Computed values

Formula	Symmetry	System	Functional	Remark	Result
monoclinic ZrO2	-	Si-for-Zr substitution paired with an O interstitial, in its lowest form at each charge	HSE	not checked against measurements	transition level above the valence band top at a hydrostatic volume change of -1.5% (0/-2) 2.405 eV; transition level above the valence band top at a hydrostatic volume change of +1.5% (0/-2) 2.452 eV; transition level above the valence band top at +2% biaxial strain in the (001) plane (0/-2) 2.406 eV; transition level above the valence band top at -1% strain under uniaxial stress along [100] (0/-2) 2.427 eV; transition level above the valence band top at +1% strain under uniaxial stress along [100] (0/-2) 2.422 eV
Si-N bond breaking by H2O (NH3-assisted, aqueous, Si3N4 cluster model Si(NHSiH3)2(OH)-NHSiH3)	-	3 further explicit waters, etchant at 1 mol/L, associative path	ωB97M-V/C-PCM//B3LYP-D4	this method missed its lab check; in ωB97M-V/SMD it lies below a neighboring minimum, so is no barrier from that side	Gibbs energy of the fourth transition state relative to the separated reactants (Si-N breaks, 25 °C) 39.5 kJ/mol
amorphous InGaZnO4 with 6.9 OH per nm²	-	reaction HfCl4 → HfCl3* + Cl*, 1.16 nm² cell	r²SCAN+rVV10	this method missed its lab check on barriers; a lower path may exist; an unconfirmed saddle; includes a rearrangement of the surface; one patch of a glass that a learned potential made; other bonds change too; the adsorbed molecule has a nearly broken bond; the slab has a lower form	activation barrier (from the adsorbed state) 1.49 eV
bilayer of MoSSe (S-Mo-Se from the bottom) on MoSe2 sliding from AbA BaB to AbA CbC stacking	-	sites lettered from the bottom, anions in capitals, strained to a common lattice	HSE06-D3(BJ) on r²SCAN+rVV10 geometries	not checked against measurements	change in the electrostatic potential step (vacuum above minus below) -13.3 mV; switchable 2D polarization (half the magnitude of the change in the vertical dipole per area) 0.059 pC/m
a shorted capacitor of polar (Pca21) Hf0.5Zr0.5O2 (001) between Ti-ended TiN(111) electrodes	-	10 cation planes thick, ordered alloy, rock-salt TiN strained to fit the film, abrupt single-domain model, polarization counted from cubic fluorite	PBEsol on r²SCAN+rVV10 geometries	the same calculation in r2SCAN+rVV10 missed its lab check; includes any change in the interface's bonding	change in the electron barrier on polarization switching (pointing away from the electrode minus toward it) 0.30 eV
polar orthorhombic (Pca21) HfO2 with Mg on 3.12% of the cation sites and compensating vacancies on 1.56% of the O sites	-	stress-free, one quasi-random Hf31MgO63 cell, lowest unconstrained path found for polarization reversal in 32 formula units	r²SCAN+rVV10	not checked against measurements	switching barrier 54.6 meV per formula unit
clean Pt(111) surface	-	one impact of a neutral 6.8 eV Xe atom, incident at 45° from the normal, on a line that passes 0.97 Å from Pt at the top and 1.34 Å from Pt at the top, slab at 0 K, depths below the host's highest atom, negative above it	r²SCAN molecular dynamics	one trajectory, not a mean	gain in potential energy (at 1.3 fs) -0.07 eV; gain in potential energy (at 24 fs) -0.11 eV; gain in potential energy (at 44.4 fs) -0.13 eV; gain in potential energy (at 64.8 fs) -0.02 eV; gain in potential energy (at 85.7 fs) 0.59 eV; gain in potential energy (at 108.2 fs) 1.74 eV
polar orthorhombic HfO2 (space group Pca2_1) with 12.5% of the cations replaced by Y and 6.25% of the anions replaced by F	-	stress-free, one quasi-random Hf28Y4O60F4 cell, uniform polarization reversal through the tetragonal structure	HSE06 on r²SCAN+rVV10 geometries	-	computed band gap (at the transition state) 6.28 eV
B13C2	R-3m	-	rev-vdW-DF2	not checked against measurements	harmonic enthalpy of formation at 298 K -0.091 eV/atom
FeB-type ZrSi	-	axes b < c < a	r²SCAN + Boltzmann transport with electron-phonon scattering	this method missed its lab check on Hall coefficients for a constant mean free path	ordinary weak-field Hall coefficient at 295 K (negative if electron-like) (field along a) -14.0 ×10⁻¹⁰ m³/C; ordinary weak-field Hall coefficient at 295 K (negative if electron-like) (field along b) -28.9 ×10⁻¹⁰ m³/C; ordinary weak-field Hall coefficient at 295 K (negative if electron-like) (field along c) -6.58 ×10⁻¹⁰ m³/C; ordinary weak-field Hall coefficient at 295 K (negative if electron-like) (averaged over directions) -16.5 ×10⁻¹⁰ m³/C; phonon-limited Hall mobility at 295 K (from the means over directions) 85 cm²/(V s)
clean Ru(0001) surface	-	RuO4 adsorbed on a full inhibitor layer of trimethoxy(propyl)silane (bound by Si(nPr)(OMe)3 → SiC6H15O3* + ½ H2; 1.9 per nm²), less one molecule per cell,, 1.57 nm² cell	transition-state theory on r²SCAN+rVV10	not checked against measurements; with estimated vibrations	Arrhenius activation energy of molecular desorption (250 °C) 4.76 eV; log10 of the prefactor of molecular desorption in s⁻¹ (250 °C) 17.7; log10 of the rate constant of molecular desorption in s⁻¹ (150 °C) -39.0; log10 of the rate constant of molecular desorption in s⁻¹ (250 °C) -28.1; log10 of the rate constant of molecular desorption in s⁻¹ (350 °C) -20.8
Al/Rh-terminated RhAl(110) with one outermost Al atom replaced by F	-	F relaxes off the site	BEEF-vdW on rescaled rev-vdW-DF2 geometries	the same calculation in rev-vdW-DF2 missed its lab check on pure metals; metastable, as the impurity lies over 1 eV lower away from the site	substitution energy (F taken from gaseous HF minus ½ H2, Al returned to solid Al) 2.55 eV; segregation energy (from the like site 4.3 Å deep, negative if this site is favored) -2.25 eV
HBr on C-type (bixbyite) Y2O3(111) after fluorination to 3.1 bridging F per square nanometre	-	coverage 0.52 per nm², intact	rev-vdW-DF2//r²SCAN+rVV10	not checked against measurements; at best metastable, as a reacted form is lower in r2SCAN+rVV10	adsorption energy (negative if bound) -0.38 eV
carbon-bridged OSG (SiCOH) with bridging CH2:O = 1:3 (model Si32C16O48H32)	-	reaction Si-O + HF → Si-F + H-O of one molecule with one Si-O bond, lowest found in a search over such bonds	r²SCAN+rVV10	barely checked against measurements; the glass is a bond-switching model; probably about 0.2 eV too low, to judge by coupled cluster on molecules	transition-state energy (relative to the free gas and the empty glass) 0.38 eV
a shorted capacitor of tetragonal (P4mm) BaTiO3 (001) between VN(001) electrodes	-	17 cation planes thick, ending in TiO2, rock-salt VN strained to fit the film, abrupt single-domain model, planes counted from the interface that the polarization points away from	r²SCAN+rVV10	not checked against measurements	mean cation Bader charge in cation plane 13 2.29 e; mean cation Bader charge in cation plane 14 1.56 e; mean cation Bader charge in cation plane 15 2.28 e; mean cation Bader charge in cation plane 16 1.57 e; mean cation Bader charge in cation plane 17 2.08 e
SiH3CH3 adsorbate on W(110)	-	-	rev-vdW-DF2	-	zero-point energy change on adsorption -0.04 eV; net Bader charge on the adsorbate -0.62 e; work function change on adsorption (one adsorbate per 1.14 nm²) -0.47 eV; highest harmonic wavenumber of the adsorbate 3037 cm-1
gaseous Hf(SiMe3)Cl3	-	name: trichloro(trimethylsilyl)hafnium	ωB97X-D3(BJ)	-	zero-point energy 3.138 eV
diamond cubic Si	Fd-3m	substitutional Zn impurity paired with H in an interstitial position, charge 0, spin 1/2, about C1 symmetry, nucleus: Si with 4 Si at 2.35 to 2.36 Å, 3.76 Å from the atom with the most spin	DD-PBE0 on HSE06 geometries	probably depends on the cell's size; the isotropic part lacks core polarization	isotropic ²⁹Si hyperfine coupling a -6.35 MHz; axial ²⁹Si hyperfine coupling b (A∥ = a + 2b) -3.44 MHz
amorphous 5:1:3 indium-gallium-zinc oxide	-	O atom (bonded to 1 In, 1 Ga and 2 Zn; to 1 Ga and 2 Zn without the defect; 3.39 Å from the defect) at interstitial H (charge -1; as a hydroxyl; nearest metals Zn at 2.5 Å, Zn at 2.6 Å, Zn at 2.6 Å, In at 2.9 Å and In at 2.9 Å)	HSE06 on r²SCAN geometries	such values missed their lab check; a learned potential made the glass; metals trap two of the electrons, and in HSE06 such forms are almost never as stable as charge +1; includes a lasting rearrangement of the glass	quadrupole coupling C_Q of ¹⁷O 2.67 MHz
substitutional hydrogen on an oxygen site, H_O, in amorphous indium gallium zinc oxide (In:Ga:Zn = 1:4:1)	-	charge 0, with H bonded to Ga at 1.70 Å, Ga at 1.77 Å, and 2.20 Å from the nearest O	r²SCAN	a learned potential made the glass	Bader charge of H -0.48 e
gas-phase electron-impact dissociative ionization AsH(OH) + e⁻ → OH⁺ + AsH + 2e⁻	-	-	ωB97M-V//ωB97X-D3(BJ)	not checked against measurements	thermochemical threshold energy at 0 K 16.24 eV
amorphous Si3N4 with 4.3 NH2 and 4.3 NH per nm²	-	reaction NH2* + MeSO3H → O3SMe* + NH3 (MeSO3H = methanesulfonic acid), 1.16 nm² cell	optB88-vdW//r²SCAN+rVV10	r2SCAN+rVV10 missed its lab check on barriers; its edge-sharing tetrahedra may be unusually reactive; one patch of a glass that a learned potential made; the slab has a lower form	activation barrier (from the adsorbed state) 0.44 eV; transition-state energy (relative to the separated reactants) -0.65 eV; largest barrier from a minimum on the path itself 0.59 eV
gaseous AlCpH2	-	name: (cyclopentadienyl)dihydridoaluminium	PBE0-D3(BJ)//ωB97X-D3(BJ)	not checked against measurements	vertical ionization energy 8.31 eV; adiabatic ionization energy 8.12 eV
alpha-Al2O3	R-3c	Y on Al's site, charge +1, spin 1/2, about C1 symmetry, nucleus: Al with 6 O at 1.84 to 1.96 Å, 1.94 Å from the atom with the most spin	PBEsol on HSE06 geometries	-	quadrupole coupling eQVzz/h of ²⁷Al 2.71 MHz; net spin on the atom (in its Voronoi cell) 0.000 electrons
gaseous W(OMe)2⁺	-	quartet, cation of: dimethoxotungsten	ωB97X-D3(BJ)	-	W-O distance (center to ligand) 1.801 Å; O-W-O angle 179 degrees
the reaction Mo(N(CH3)2)4* → Mo(N(CH3)2)3* + N(CH3)2* on Mo(110) precovered with 3.4 C2H5 per nm²	-	1.75 nm² cell	harmonic transition-state theory on RPBE//rev-vdW-DF2	may be too fast, as any rise to the separated fragments isn't counted	log10 of the reaction probability per collision from the gas (300 °C, if the layer doesn't block it) -27.4
CH3O adsorbate on the Co/Si-terminated CoSi2(110) facet	-	-	rev-vdW-DF2	-	shortest bond from adsorbate O to surface Si 1.84 Å; C-H bond length within the adsorbate 1.10 Å; C-O bond length within the adsorbate 1.45 Å
amorphous SiOCN with 11% H (modelled as Si40O40N18C10H14)	-	one NH3 molecule, at one cell's bottleneck, in a ring of 7 Si, 2 N and 5 O atoms, centred 1.31 Å from the nearest atom of the undisturbed glass, closest contact H to O 1.53 Å	r²SCAN+rVV10	the glass is a bond-switching model	length of the hop over the barrier 5.6 Å; largest net move of an atom of the glass in the hop over the barrier 0.7 Å; barrier of that single hop from its shallower side (at coarser settings) 1.11 eV; barrier of that single hop from its deeper side (at coarser settings) 1.70 eV
Ni at the Σ5 (210)[001] symmetric tilt grain boundary in fcc Rh	-	substituting for Rh, 6.19 solute atoms per nm²	LDA + Landauer transport	the same calculation in r2SCAN missed its lab check on pure metals' clean boundaries; the solute changed the boundary's structure; what a magnetic solute adds depends strongly on the functional; the functionals differ on the solute's moment; may not be converged; its magnetic state is unsure	specific resistance added to the clean boundary's 0.087 fΩ m²; specific resistance 0.404 fΩ m²; mean electron reflection probability 48.6 %; Landauer conductance per area 1.205 ×10¹⁵ S/m²
gaseous RhMe3	-	name: trimethylrhodium	ωB97M-V//ωB97X-D3(BJ)	-	change in the cation's energy on relaxing from the neutral's geometry -0.16 eV
P21/c HfO2 with 12.5% of the cations replaced by Gd, charge-balanced by O vacancies at 3.12% site concentration	-	clamped to the polar phase's (001) plane at +2% biaxial strain, in its own lowest orientation, one quasi-random Hf28Gd4O62 cell	GGA-PBEsol	not checked against measurements	shortest edge of the pseudocubic cell 5.161 Å; middle edge of the pseudocubic cell 5.165 Å; longest edge of the pseudocubic cell 5.355 Å
gas-phase dissociative electron attachment e⁻ + ZnMe(Me-amd) → ZnMe + Me-amd⁻	-	Me-amd: N,N'-dimethylacetamidinato	ωB97M-V//ωB97X-D3(BJ)	not checked against measurements	thermochemical threshold energy at 0 K 1.98 eV